{"compound": "monoclinic CoPS3", "space_group": "C2/m", "method": "rVV10", "formation energy [eV per atom]": -0.3}
{"compound": "tetragonal Mo2Co", "space_group": "I4/mcm", "method": "DFT (PBEsol)", "remark": "doubtful", "intraband plasma frequency ωp (E ∥ ab) [eV]": 3.992}
{"compound": "trigonal In2GaAlP4", "space_group": "P3m1", "method": "PET-OMat-S (machine-learned potential)", "atomic volume [Å³ per atom]": 24}
{"compound": "cubic CuNi4GaSe8", "space_group": "F-43m", "system": "+0.75% biaxial strain in the (110) plane", "method": "r2SCAN meta-GGA", "N(E) within ~0.4 eV of EF [states/eV per atom]": 0.576}
{"compound": "CuAu-I ordered InGaAs2", "space_group": "P-4m2", "system": "+1.6% biaxial strain in the (001) plane", "method": "r2SCAN meta-GGA", "remark": "without LO-TO splitting", "highest-frequency Γ mode without LO–TO splitting [cm⁻¹]": 238}
{"compound": "hexagonal W4GaAlC2", "space_group": "P-6m2", "system": "-1% uniaxial strain along [0001]", "method": "DFT-LDA", "N(E) within ~0.2 eV of EF [states/eV per atom]": 0.529}
{"compound": "tetragonal Lu2Cr2O7", "space_group": "I4_1/amd", "method": "r2SCAN meta-GGA", "net magnetization [μB per atom]": 0.0}
{"compound": "HfTa2ZrSi4", "space_group": "Pmm2", "system": "+1% biaxial strain in the (001) plane", "method": "DFT (PBE)", "atomic volume [Å³ per atom]": 17}
{"compound": "ZnSnO2", "space_group": "P21/m", "method": "DFT (PBEsol)", "atomic volume [Å³ per atom]": 15}
{"compound": "hexagonal Sn2N2S", "space_group": "P6_3/mmc", "method": "PET-MAD-S 1.6 (machine-learned potential)", "remark": "doubtful: the cell is unstable against strain in DFT", "elastic stiffness c11 [GPa]": 135.8, "elastic stiffness c12 [GPa]": 228.1, "elastic stiffness c13 [GPa]": 101.8, "elastic stiffness c33 [GPa]": 200.9, "elastic stiffness c44 [GPa]": -38.87}
{"compound": "cubic NiPbC", "space_group": "F-43m", "method": "MACE-MPA-0 (machine-learned potential)", "atomic volume [Å³ per atom]": 16}
{"compound": "rhombohedral BaSi2", "space_group": "R-3m", "method": "r2SCAN meta-GGA", "N(E) within ~0.2 eV of EF [states/eV per atom]": 0.294}